Calculated properties

1. P21/c monoclinic HfO2 with cation-site Al (3.12%) and anion-site F (1.56%), fully relaxed Hf31AlO63F supercell, one special quasi-random structure: LDA (remark: not checked against measurements) direction-averaged optical permittivity 4.90
2. P42/nmc tetragonal Hf0.5Zr0.5O2, Y on 6.25% of cation sites, compensating O vacancies on 1.56% of O sites, lattice-matched to the polar phase's (001) plane under -1% biaxial strain, own minimum-energy orientation, cation disorder from a single Hf15Zr15Y2O63 SQS: r2SCAN+rVV10 (remark: not checked against measurements) direction-averaged optical permittivity 4.87
3. La+W co-substituted Hf0.5Zr0.5O2 with the tetragonal P42/nmc structure (cation-site fractions: 12.5% La, 6.25% W), fully relaxed Hf13Zr13La4W2O64 supercell, one special quasi-random structure: PBEsol (remark: not checked against measurements; the tetragonal cell is distorted, and is tetragonal only on average) direction-averaged optical permittivity 5.32
4. P21/c monoclinic HfO2 with cation-site Ta (12.5%) and anion-site N (6.25%), fully relaxed Hf28Ta4O60N4 supercell, one special quasi-random structure: r2SCAN (remark: not checked against measurements) direction-averaged optical permittivity 4.89
5. tetragonal Hf0.5Zr0.5O2 in P42/nmc with Al at 6.25% of the cation sites, compensating O vacancies at 1.56% and non-compensating O vacancies at 3.12% of the O sites, fully relaxed Hf15Zr15Al2O61 supercell, one special quasi-random structure: HSE06 (remark: not checked against measurements; the cell is held, and may deform if free) direction-averaged optical permittivity 4.80
6. P21/c monoclinic ZrO2 with cation-site Gd (12.5%) and anion-site F (6.25%), fully relaxed Zr28Gd4O60F4 supercell, one special quasi-random structure: LDA (remark: not checked against measurements) direction-averaged optical permittivity 5.04
7. tetragonal (P42/nmc) HfO2 with Sm on 6.25% of the cation sites and compensating vacancies on 1.56% of the O sites, stress-free, one quasi-random Hf30Sm2O63 cell: LDA (remark: not checked against measurements; the tetragonal cell is distorted, and is tetragonal only on average) direction-averaged optical permittivity 5.15
8. (Al,Sc):HfO2, tetragonal P42/nmc, 6.25% Al plus 6.25% Sc cation-site substitution with compensating vacancies on 3.12% of O sites, fully relaxed Hf28Al2Sc2O62 supercell, one special quasi-random structure: HSE06 (remark: not checked against measurements; the tetragonal cell is distorted, and is tetragonal only on average) direction-averaged optical permittivity 4.29
9. Pca2₁ ZrO2 with La on 6.25% and Nb on 6.25% of the cation sites, fully relaxed Zr28La2Nb2O64 supercell, one special quasi-random structure: LDA (remark: not checked against measurements) direction-averaged optical permittivity 5.58
10. monoclinic (P21/c) HfO2 with La on 3.12% of the cation sites and Nb on 3.12% of the cation sites, stress-free, one quasi-random Hf30LaNbO64 cell: r2SCAN (remark: not checked against measurements) direction-averaged optical permittivity 4.61
11. (Al,Gd):HfO2, tetragonal P42/nmc, 3.12% Al plus 3.12% Gd cation-site substitution with compensating vacancies on 1.56% of O sites, fully relaxed Hf30AlGdO63 supercell, one special quasi-random structure: r2SCAN+rVV10 (remark: not checked against measurements; the tetragonal cell is distorted, and is tetragonal only on average) direction-averaged optical permittivity 4.65
12. Nb/N co-substituted polar orthorhombic ZrO2, Nb at 12.5% of the cation sublattice and N at 6.25% of the anion sublattice, fully relaxed Zr28Nb4O60N4 supercell, one special quasi-random structure: r2SCAN+rVV10 (remark: not checked against measurements) direction-averaged optical permittivity 5.50
13. La-doped polar orthorhombic HfO2 (Pca2₁) with La on 6.25% of cation sites and charge-compensating vacancies on 1.56% of O sites, fully relaxed Hf30La2O63 supercell, one special quasi-random structure: LDA (remark: not checked against measurements) direction-averaged optical permittivity 5.14
14. Hf0.5Zr0.5O2 in the tetragonal P42/nmc structure with La replacing 3.12% of the cations and F replacing 1.56% of the anions, fully relaxed Zr16Hf15LaO63F supercell, one special quasi-random structure: r2SCAN (remark: not checked against measurements) direction-averaged optical permittivity 4.85
15. P42/nmc tetragonal ZrO2, Gd on 6.25% of cation sites, compensating O vacancies on 1.56% of O sites, lattice-matched to the polar phase's (001) plane under -3% biaxial strain, own minimum-energy orientation, cation disorder from a single Zr30Gd2O63 SQS: PBEsol (remark: not checked against measurements) direction-averaged optical permittivity 5.52
16. tetragonal Hf0.5Zr0.5O2 in P42/nmc with Y at 6.25% of the cation sites, compensating O vacancies at 1.56% and non-compensating O vacancies at 1.56% of the O sites, fully relaxed Hf15Zr15Y2O62 supercell, one special quasi-random structure: PBEsol (remark: not checked against measurements) direction-averaged optical permittivity 5.53
17. monoclinic (P21/c) ZrO2 with Gd on 6.25% of the cation sites and F on 3.12% of the anion sites, stress-free, one quasi-random Zr30Gd2O62F2 cell: r2SCAN (remark: not checked against measurements) direction-averaged optical permittivity 4.74
18. P42/nmc tetragonal HfO2, Zn on 9.38% of cation sites, compensating O vacancies on 4.69% of O sites, fully relaxed Hf29Zn3O61 supercell, one special quasi-random structure: r2SCAN+rVV10 (remark: not checked against measurements; the tetragonal cell is distorted, and is tetragonal only on average) direction-averaged optical permittivity 4.64
19. polar orthorhombic (Pca21) HfO2, stress-free: r2SCAN+rVV10 (remark: not checked against measurements) direction-averaged optical permittivity 4.73
20. tetragonal P42/nmc ZrO2 with Ti substituting 6.25% of the cations, lattice-matched to the polar phase's (111) plane under +1% biaxial strain, own minimum-energy orientation, cation disorder from a single Zr30Ti2O64 SQS: PBEsol (remark: not checked against measurements; the tetragonal cell is distorted, and is tetragonal only on average) direction-averaged optical permittivity 5.61
21. tetragonal P42/nmc phase of ZrO2 with Sn on 6.25% of the cation sublattice and charge-uncompensated vacancies on 1.56% of the O sublattice, fully relaxed Zr30Sn2O63 supercell, one special quasi-random structure: HSE06 (remark: not checked against measurements; the tetragonal cell is distorted, and is tetragonal only on average) direction-averaged optical permittivity 4.76
22. monoclinic (P21/c) Hf0.5Zr0.5O2 with Y on 6.25% of the cation sites, Ti on 3.12% of the cation sites and compensating vacancies on 1.56% of the O sites, stress-free, one quasi-random Zr15Hf14Y2TiO63 cell: HSE06 (remark: not checked against measurements) direction-averaged optical permittivity 4.35
23. Nd-doped polar orthorhombic HfO2 (Pca2₁) with Nd on 6.25% of cation sites and charge-compensating vacancies on 1.56% of O sites, fully relaxed Hf30Nd2O63 supercell, one special quasi-random structure: PBEsol (remark: not checked against measurements) direction-averaged optical permittivity 5.10
24. P21/c monoclinic HfO2 with cation-site V (3.12%) and anion-site N (1.56%), fully relaxed Hf31VO63N supercell, one special quasi-random structure: r2SCAN+rVV10 (remark: not checked against measurements) direction-averaged optical permittivity 4.69
25. Pr-doped polar orthorhombic ZrO2 (Pca2₁) with Pr on 6.25% of cation sites and charge-compensating vacancies on 1.56% of O sites, fully relaxed Zr30Pr2O63 supercell, one special quasi-random structure: r2SCAN (remark: not checked against measurements) direction-averaged optical permittivity 4.98
26. P42/nmc tetragonal ZrO2, Al on 12.5% of cation sites, compensating O vacancies on 3.12% of O sites, fully relaxed Zr28Al4O62 supercell, one special quasi-random structure: LDA (remark: not checked against measurements; the tetragonal cell is distorted, and is tetragonal only on average) direction-averaged optical permittivity 5.24
27. tetragonal (P42/nmc) ZrO2 with Gd on 6.25% of the cation sites, Sc on 6.25% of the cation sites and compensating vacancies on 3.12% of the O sites, stress-free, one quasi-random Zr28Gd2Sc2O62 cell: r2SCAN (remark: not checked against measurements; the tetragonal cell is distorted, and is tetragonal only on average) direction-averaged optical permittivity 4.98
28. Pca2₁ ZrO2 with Ge on 3.12% and Ti on 3.12% of the cation sites, fully relaxed Zr30GeTiO64 supercell, one special quasi-random structure: r2SCAN (remark: not checked against measurements) direction-averaged optical permittivity 5.05
29. tetragonal (P42/nmc) Hf0.5Zr0.5O2 with C on 6.25% of the cation sites, stress-free, one quasi-random Hf15Zr15C2O64 cell: LDA (remark: not checked against measurements; the tetragonal cell is distorted, and is tetragonal only on average) direction-averaged optical permittivity 5.17
30. monoclinic (P21/c) ZrO2 with In on 3.12% of the cation sites and Nb on 3.12% of the cation sites, stress-free, one quasi-random Zr30InNbO64 cell: r2SCAN+rVV10 (remark: not checked against measurements) direction-averaged optical permittivity 4.93
31. tetragonal (P42/nmc) HfO2 with uncompensated O vacancies on 4.69% of the O sites, no external stress, supercell composition Hf32O61: r2SCAN+rVV10 (remark: not checked against measurements; the cell is held, and may deform if free) direction-averaged optical permittivity 5.27
32. Pca2₁ ZrO2 with Y on 3.12% and V on 3.12% of the cation sites, fully relaxed Zr30YVO64 supercell, one special quasi-random structure: HSE06 (remark: not checked against measurements) direction-averaged optical permittivity 4.70